| Crystal | Space group | System | Functional | Remark | Result |
|---|---|---|---|---|---|
| ordered ZnS0.5Te0.5 | P3m1, #156 | (11-20)-plane biaxial strain: -2.25%, cell clamped out of plane | PBE+D3(BJ) | - | harmonic mean of the directional hole effective masses 0.269 m0; E(ε) − E(0) 11.41 meV/atom; direction-averaged in-plane stress σip (positive for tension) -3.462 GPa |
| ordered Sn0.5Si0.5C | P6_3mc, #186 | [1-100], [0001] shear strain component = +4.5% | r²SCAN | - | harmonic mean of the directional hole effective masses 0.477 m0; E(ε) − E(0) 8.213 meV/atom; τ 4.420 GPa |
| Pb3Ti2SnO9 | P4/mmm, #123 | under 3 GPa pressure | r²SCAN | doubtful | harmonic mean of the directional hole effective masses 0.499 m0 |
| Ga5AlP6 | Cm | - | revPBE | - | harmonic mean of the directional hole effective masses 0.266 m0 |
| In3Al2BN6 | Cm, #8 | - | AM05 | doubtful | harmonic mean of the directional hole effective masses 0.499 m0 |
| Sn2Ge2SeTe3 | Cm, #8 | uniaxial [001] strain of +1.6% | AM05 | doubtful | harmonic mean of the directional hole effective masses 0.096 m0 |
| Ba2ZrTiO6 | P4/mmm, #123 | - | LDA | doubtful | harmonic mean of the directional hole effective masses 1.251 m0 |
| Sc2InAl2N5 | R3m, #160 | ordered, space group R3m, 12% unlike pairs | PBEsol | - | harmonic mean of the directional hole effective masses 0.739 m0; relative energy vs. the R-3m ordering with 0% heteroatomic pairs -9.198 meV/atom |